Relaxed structures from a DFT study of the aqueous cleavage of the Ti-O bond of Ti(OH)3-OTi(OH)3 (a cluster model of TiO2) by water; no further explicit waters, hydrolysis

They can include metastable forms and fragments. Learned potentials proposed many of the starting structures.

The reactants' complex (8 H, 8 O and 2 Ti atoms, singlet), relaxed in B3LYP-D4 in a continuum of water:
18
pbc="F F F"
O 2.038 -0.926 -0.642
Ti 0.619 -1.849 -0.094
O -0.224 -2.681 -1.489
O 1.073 -3.137 1.125
O -0.539 -0.653 0.678
Ti -1.576 0.791 0.503
O -2.754 0.613 -0.874
O -2.576 1.105 1.99
O -0.422 2.2 0.174
O 2.098 1.704 -0.716
H 2.114 0.08 -0.675
H -0.112 -2.428 -2.419
H 1.894 -3.112 1.643
H -2.53 0.245 -1.745
H -2.308 0.897 2.9
H -0.724 3.119 0.097
H 1.201 1.947 -0.373
H 2.726 2.084 -0.083

The products' complex (8 H, 8 O and 2 Ti atoms, singlet), relaxed in B3LYP-D4 in a continuum of water:
18
pbc="F F F"
O 0.544 1.845 -0.297
Ti 0.364 0.794 -1.738
O 0.75 1.728 -3.232
O 1.461 -0.678 -1.531
O -1.344 0.104 -1.753
Ti -0.419 -0.977 1.812
O -0.86 -1.883 3.331
O 1.053 -1.617 1.002
O -0.031 0.816 2.143
O -1.841 -1.038 0.699
H 0.347 1.556 0.637
H 1.042 2.653 -3.285
H 2.343 -0.754 -1.929
H -0.224 -2.358 3.891
H 1.283 -1.365 0.069
H -0.621 1.369 2.681
H -1.773 -0.644 -0.208
H -2.074 0.449 -2.292
